Calculations on Nb2MoCo6Al3 [P4/mmm] with mBEEF yield a density of states within about 0.4 eV of the Fermi level of 0.588 states/eV per atom.

With TPSS, we obtain for BaSrRu2O6 [P3m1] a density of states within about 0.2 eV of the Fermi level of 0.699 states/eV per atom.